According to GGA-PBEsol, randomly distributed Ta vacancies in cubic TaN in Fm3̄m, No. 225 (5.8 defects per 100 lattice sites, i.e. 12% of the Ta sublattice) (remark: the perfect host distorts too) has a typical dNN(Ta–Ta) of 2.87 Å, a typical dNN(Ta→N) of 2.10 Å and a typical dNN(N–N) of 2.91 Å.

At the GGA-PBEsol level, randomly placed Al atoms on Ta sites in Al3Ta in I4/mmm (D022 structure, 6.2 per 100 lattice sites, or 25% of the Ta sites) shows a typical dNN(Ta–Ta) of 3.82 Å, a typical dNN(Ta→Al) of 2.72 Å and a typical dNN(Al–Al) of 2.72 Å.